Calculated properties

## CuAg2SbTe4 [Cmmm, No. 65]
r²SCAN results
average distance d_avg from Cu to the 6 nearest atoms: 2.799 angstrom